First-principles data

crystal; symmetry; system; functional; remark; change in rigid work of separation per Mo atom relative to the pure crystal [eV]; σ_max of the rigid traction–separation curve [GPa]; relative change in peak traction with respect to the pure crystal [%]
elemental rhodium (Rh); #225; brittle cleavage along a (111) sheet of Mo solutes occupying Rh lattice sites, 4.0 Mo atoms/nm² (1 per 4 primitive surface cells), charge-neutral supercell, cleaved between atomic layers 2.19 Å apart; r2SCAN; "not checked against measurements; r2SCAN probably overstates the clean faces' magnetism"; 0.57; 36.3; 5.1